LiIn$_2$SbTe$_2$ (space group I-4m2), +1.5% biaxial strain parallel to (110), zero out-of-plane strain
functional: PBEsol+D3(BJ)
calculated E$_g$^dir: 0.394 eV

Zr$_3$C$_2$ (space group P-3m1), -1.5% (11-20) biaxial strain
functional: HSE06
lowest optical-branch frequency at the BZ center (negative for an imaginary mode): 123.8 cm-1

Mn$_5$FeAl$_3$ (space group Fmm2)
functional: PET-OMat-S (machine-learned potential)
ΔE$_f$: -0.27 eV atom⁻¹

K$_3$AgO$_2$ (space group Ibam)
functional: HSE06
ΔE$_f$: -0.88 eV atom⁻¹

Sr$_2$Cu$_2$MgO$_2$Se$_2$ (space group I4/mmm)
functional: PBEsol
average volume per atom: 16.3 Å^3/atom

Ba$_2$Ga (space group I4/mmm)
functional: PBEsol
density: 4.742 g/cm3
avg. NN distance r$_{NN}$: 3.412 Å
unit-cell edge length a: 4.084 Å
unit cell dimension c: 14.46 Å
average distance from the Ga site to its 8 nearest neighbors: 3.412 Å

Ca2Li3Ga (space group Cm)
functional: r2SCAN
average volume per atom: 24.9 Å^3/atom

SrIn$_3$ (space group R-3m)
functional: PBEsol
average volume per atom: 29.3 Å^3/atom

InAl$_2$NSb$_2$ (space group Cm)
functional: HSE06
ΔE$_f$: -0.27 eV atom⁻¹

Ca$_2$CdSeO$_6$ (space group R-3)
functional: LDA
average volume per atom: 11.6 Å^3/atom

Nb$_4$W$_3$Mo$_2$ (space group P-3m1)
functional: PBEsol
remark: without LO-TO splitting
top zone-centre optical mode: 250 cm-1

EuLaZnIn (space group Imm2)
functional: HSE06
density of states within about 0.4 eV of the Fermi energy: 0.554 states/eV per atom
spin polarization ratio near the Fermi energy: 17.35 %
maximum spin magnetic moment on a single atom: 7.022 μ_B